r2SCAN meta-GGA predicts that scheelite-type TcCsO₄ has a crystallographic density Dx of 3.83 g cm⁻³, an energy relative to the most stable decomposition products of 5 meV/atom and a cohesive energy per atom of 4.91 eV atom⁻¹.
When V2ZnO6 (C2) is measured, the density is 4350 kg/m³. r2SCAN+rVV10 predicts that brannerite-type V₂ZnO₆ has a crystallographic density Dx of 4.51 g cm⁻³, an energy relative to the most stable decomposition products of -18 meV/atom and a cohesive energy per atom of 5.55 eV atom⁻¹.
r2SCAN meta-GGA gives Dy4RhAl [F-43m] a volume of 25.2 Å3/atom.
r2SCAN meta-GGA gives Ti3Tc [Fm-3m] a formation energy of -0.24 eV atom⁻¹.